CrAu2 (space group Pnma) by PBEsol+DMFT => largest paramagnetic-state d-shell local moment at long times 4.371 μ_B, maximum equal-time d-shell moment 4.451 μ_B
tetragonal In4GaP4As (space group I-4m2, No. 119) by MACE-MPA-0 (machine-learned potential) => c44 38.82 GPa, Poisson's ratio (Hill) 0.311, empirical Vickers hardness estimate 4.289 GPa, aggregate compressional wave velocity VP 4.726 km/s, speed of sound (shear waves, polycrystal) 2.474 km/s, Debye temperature derived from elastic moduli 278.0 K
orthorhombic W3CrB4 (space group Imm2, No. 44) by PBEsol => DOS within ~0.2 eV of EF 0.437 states/eV per atom
beta-InSe by rVV10 => lowest ω_opt(Γ) (< 0 if imaginary) 16.49 cm⁻¹
monoclinic WNi2 (space group C2/m, No. 12) by HISS => DOS within ~0.2 eV of EF 0.459 states/eV per atom
rhombohedral NaBrF2 (space group R-3m, No. 166), under 5 GPa by PBEsol => me* 0.76 m0
orthorhombic CTe2 (space group Cmce, No. 64) by rVV10 => V/N 33.1 Å³ per atom
tetragonal Mn2IrRh2PtAl2 (space group P-4m2, No. 115) by PBEsol+DMFT => largest paramagnetic-state d-shell local moment at long times 3.907 μ_B, maximum equal-time d-shell moment 4.018 μ_B